Calculated properties

We ran DFT (LDA) on YRhSi [P4/nmm] and found that its cell volume per atom is 17.9 Å³ per atom.
We ran DFT-PBEsol on NaGaS2 [I-42d] and found that its conduction-band effective mass is 0.27 m_e.
When ordered Ta0.75Nb0.25Se2 [R3m] is calculated with rVV10, the density of states within about 0.4 eV of the Fermi energy is 0.663 states/eV per atom and the highest Γ-point phonon frequency of the simulation cell is 249.7 1/cm.
When BaCdO2 [P3121] is calculated with BEEF-vdW, the polycrystalline shear modulus in the Voigt-Reuss-Hill approximation is 17.42 GPa, the Young's modulus (Voigt–Reuss–Hill average) is 47.90 GPa, the c11 is 93.99 GPa, the c12 is 61.48 GPa and the c13 is 45.07 GPa.
We ran HSE06+BSE on C3BrN [P2_1/m] and found that its binding energy E_bind of the lowest momentum-direct exciton is 2.542 eV.
We ran DFT-r2SCAN on Sc2Ni2Ge [Immm] ((010) in-plane biaxial strain of +1%) (remark: without LO-TO splitting) and found that its ω_max(Γ) is 270 1/cm.
We ran r2SCAN+rVV10 on TlCdFBr2 [P2_1/m] ((001) in-plane biaxial strain of -0.5%) (remark: without LO-TO splitting) and found that its ω_max(Γ) is 334 1/cm.
When zinc carbodiimide [R-3m] is calculated with mBJ, the conduction-band effective mass is 0.77 m_e.
When Hf2AlN MAX phase is calculated with r2SCAN+rVV10, the density of states within about 0.2 eV of the Fermi energy is 0.329 states/eV per atom.
When PdAuO2 [P6_3/mmc] is calculated with MS2, the density of states within about 0.2 eV of the Fermi energy is 0.632 states/eV per atom.
We ran RS-DDH on SrCaNCl [R3m] and found that its computed smallest valence-to-conduction band gap at the same k-point is 3.638 eV.
We ran DFT-r2SCAN on Rh2ZnAl [Fm-3m] (uniaxially strained by +1% along [001]) (remark: without LO-TO splitting) and found that its ω_max(Γ) is 303 1/cm.
We ran DFT-HSE06 on Zr6Ta3Ir2Rh [Cmmm] and found that its cell volume per atom is 18.9 Å³ per atom.
When TiPd3Si8 [Pm-3m] is calculated with AM05, the cell volume per atom is 16.1 Å³ per atom.
When W3MoRu2 [P4/mmm] is calculated with TM, the density of states within about 0.2 eV of the Fermi energy is 1.166 states/eV per atom.
We ran PBEsol+DMFT on Pd8Ga [I4/mmm] and found that its max. long-lived d moment (PM state) is 0.080 μB, its max. instantaneous d moment is 0.710 μB and its quasiparticle mass renormalization is 1.159.
When RbMgN3O6 [R3] is calculated with SevenNet-0 (machine-learned potential) (remark: without LO-TO splitting), the ω_max(Γ) is 1388 1/cm.
We ran HISS on Ba2IrPdO6 [Fm-3m] (remark: not the ground state) and found that its max. atomic spin moment m_s is 1.614 μB.
When YNiB2 [Amm2] (uniaxial ε_[100] = +2.25%, ε_⊥ = 0) is calculated with CHGNet 0.3.0 (machine-learned potential), the strain energy is 3.604 meV per atom and the tension-positive uniaxial stress is 3.676 GPa.
When LaCu2Ga3 [P6/mmm] ((10-10) in-plane biaxial strain of +0.8%) is calculated with DFT-r2SCAN, the density of states within about 0.2 eV of the Fermi energy is 0.281 states/eV per atom, the strain energy is 1.235 meV per atom and the mean in-plane stress σ_∥ (positive = tensile) is 1.428 GPa.
When V2Al [Cmcm] (at p = 3 GPa) is calculated with PET-OMat-S (machine-learned potential) (remark: without LO-TO splitting), the ω_max(Γ) is 390 1/cm.
When TiSnPtS6 [R3] (at p = 4 GPa) is calculated with HSE06+D3(BJ), the computed smallest valence-to-conduction band gap at the same k-point is 1.163 eV.
We ran DFT-r2SCAN on SrPdAl3 [I4mm] (shear strain of +2.25% between the [001] and [110] directions) and found that its min. optical phonon freq. at Γ (imag. as negative) is 105.5 1/cm.
When Cu2NiCo [P4/mmm] is calculated with DFT-r2SCAN, the cell volume per atom is 11.2 Å³ per atom.